Computed values

| Crystal | Space group | Method | Remark | Energy of mixing from Ba2ZrSnO6 and Sr2ZrSnO6 in the P4/mmm structure [meV/atom] |
|---|---|---|---|---|
| BaO6SnSrZr | Pmmm | PBE | doubtful: it includes the strain energy of another functional's geometry | 1.200 |